First-principles data

Compound & System & Theory & Remark & Greatest depth of the Kr (below the host's highest atom, negative above it) [Å] & Closest approach of the projectile to any Hf atom [Å] & Closest approach of the projectile to any O atom [Å] \\
\hline
bare monoclinic HfO2(-111) & one impact of a neutral 25 eV Kr atom, incident along the normal, aimed at a point 0.1 Å from the highest Hf atom, on a line that passes 1.69 Å from O at the top and 0.10 Å from Hf 0.9 Å below the top, slab at 0 K & r2SCAN molecular dynamics & one trajectory, not a mean & -0.68 & 1.71 & 2.15 \\